When Hg2Ta (space group Cmmm) is calculated with DFT (PBE), the DOS within ~0.2 eV of EF is 0.435 states/eV per atom.
We ran DFT-LDA on a 2D form of ordered SnS1.5Se0.5 (remark: doubtful) and found that its IP is 6.42 eV.
When AlBP2 (space group P3m1) is calculated with WC, the E_form is -0.22 eV atom⁻¹.
We ran DFT-LDA on SbB2N3 (space group P63/mcm) and found that its average volume per atom is 10.6 Å^3/atom.
When GeSi3 (space group R3m) (+1.5% biaxial strain in the (0001) plane) is calculated with GW (G₀W₀@PBE), the computed lowest direct bandgap is 1.366 eV.
When AlGaInN3 (space group P3m1) is calculated with DFT (PBE), the average electron effective mass is 0.27 m₀.
We ran HSEsol on AlB3In2N6 (space group P-6) and found that its computed band gap is 3.13 eV.
When Pb3Si5 (space group Pmm2) is calculated with PET-OMat-S (machine-learned potential), the lowest optical phonon frequency at Γ (imaginary shown as negative) is 21.67 cm-1.